First-principles data

Compound, Space group, Case, experiment, Method, Remark, Result
In4C2SSe, I-4, -, -, r²SCAN, without LO-TO splitting, highest zone-center phonon frequency 619 cm-1
RbGeSbBr6, P312, -, -, SevenNet-l3i5 (machine-learned potential), -, volume 40.1 Å³/atom
cubic MgTiRuIr, "F-43m, cubic", "(111) biaxial strain, ε = +1%", -, r²SCAN, -, "density of states within about 0.2 eV of the Fermi level 0.655 states/eV per atom; mean Fermi velocity 4.696 10⁵ m/s; energy relative to the unstrained cell 2.946 meV/atom; mean in-plane stress, positive in tension 3.223 GPa"
monoclinic MgCN2, "C2/m, monoclinic", -, -, HLE17, -, calculated band gap 4.34 eV
tetragonal Sr2MgZn, "P4/mmm, tetragonal", strained +3.38% in shear between [100] and [001], -, HSE06, -, lowest optical phonon at the zone centre (negative if imaginary) 74.79 cm⁻¹
Rb2Sc2F4Br3Cl, I4mm, -4.5% biaxial strain in the (001) plane, -, PBEsol, -, lowest optical phonon at the zone centre (negative if imaginary) -124.3 cm⁻¹; mean electronic relative permittivity 3.079; long-wavelength refractive index (mean over directions) 1.755; birefringence (extraordinary less ordinary index) 0.184
orthorhombic Hf2ZrPt3Zn3, "Amm2, orthorhombic", -, -, PET-OMat-S (machine-learned potential), -, formation energy -0.83 eV/atom
cubic Ti2MnRu, "Fm-3m, cubic", -, -, WC, -, density of states within about 0.2 eV of the Fermi level 0.756 states/eV per atom; mean Fermi velocity 3.963 10⁵ m/s; spin polarisation near the Fermi level -28.67 %; largest spin moment on one atom 0.519 μB
La3CuGe3, Imm2, -1% biaxial strain in the (001) plane, -, HISS, -, calculated band gap 0.00 eV
hexagonal Mg3Y3ZnSi2, "P-62m, hexagonal", -, -, PET-OMat-S (machine-learned potential), -, formation energy -0.54 eV/atom
rhombohedral Ti2Hf5C7, "R3m, rhombohedral", -, -, PET-OMat-S+D3(BJ) (machine-learned potential), without LO-TO splitting, highest zone-center phonon frequency 728 cm-1
15R-ZnS, R3m, "+3.6% uniaxial strain along [11-20], other dimensions held", "unstrained ZnS (β, F-43m): band gap = 3.66 eV", PBEsol+U, -, calculated smallest direct gap 2.317 eV
tetragonal Hf2V2N3, "I4/mmm, tetragonal", -, -, optB86b-vdW, doubtful: it includes the strain energy of another functional's geometry, formation energy -1.45 eV/atom
TaCuGaAl, Pmmm, -, -, PET-MAD-S 1.6 (machine-learned potential), -, shear modulus (Hill average) 72.22 GPa; Young's modulus (Hill average) 183.0 GPa; Poisson's ratio (Hill average) 0.267; longitudinal speed of sound in a polycrystal 4.829 km/s; transverse speed of sound in a polycrystal 2.723 km/s; elastic Debye temperature 369.5 K
Ca4AuGa, P4/mmm, -, -, r²SCAN+SOC, -, calculated band gap 0.00 eV
Rb2SrMgBi2, P-4m2, on the lattice of Cs2SrMgBi2, -, HSE06, -, mean distance to the nearest neighbour 3.530 Å; mean distance from the Rb site to its 13 nearest neighbours 4.297 Å